First-principles data

The Liᵢ–V_Hf center in monoclinic HfO₂ was studied in DFT-HSE06 (remark: the host may rearrange around v_Hf–Li_i(+2); a lower state of v_Hf–Li_i(+2) may be missing), where its defect magnetic moment μ in the q = +2 state equals 1 μB.